Simulation summary

| formula | symmetry | system | functional | remark | substitution energy E_sub [eV] |
|---|---|---|---|---|---|
| Ag6InSb | P-6m2, hexagonal | Cu at the Ag position (site 1 of 2), 1 in 18 | SOGGA | doubtful | 0.31 |
| Hf2Mn3Ga | R-3m, rhombohedral | Sc at the Hf position, 1 in 8 | r²SCAN | - | 0.23 |
| TaN | P-62m | Ca substituting for Ta (3-fold site), 1 in 18 | GGA-PBEsol | - | 1.86 |
| Rb2K2CdBi2 | R-3m, rhombohedral | Tl at the Cd position, 1 in 4 | GGA-PBEsol | - | 0.83 |
| GeCu2O4 | Fddd, orthorhombic | W at the Cu position, 1 in 8 | r²SCAN | - | -0.83 |
| B2 CaHg | - | In at the Hg position, 1 in 16 | GGA-PBEsol | - | 0.20 |
| InAl2As2Sb | Pm | Ga substituting for In (next to 3 As and 1 Sb), 1 in 4 | HSE06 | doubtful: it includes the strain energy of another functional's geometry | -0.20 |
| In5Ga2AlN8 | P3m1, trigonal | As at the N position (site 2 of 8), 1 in 24 | HSE06 | doubtful: it includes the strain energy of another functional's geometry | 1.69 |
| TiRu2IrCo4 | C2/m | Zn substituting for Co (site 1 of 3), 1 in 16 | r²SCAN | doubtful: the cells may be in different spin or electronic states, so their differences needn't come from the stated change | -3.13 |
| In3GaSe4 | Cm, monoclinic | Pb at the In position (site 3 of 3), 1 in 12 | r²SCAN+rVV10 | doubtful: it includes the strain energy of another functional's geometry | 1.44 |
| Cd3HgZn4S8 | Pm, monoclinic | Al at the Cd position (site 3 of 3), 1 in 6 | PET-MAD-S 1.6 (machine-learned potential) | - | -1.08 |
| SrAgSi | I-4m2, tetragonal | Au at the Ag position, 1 in 10 | r²SCAN | - | -0.96 |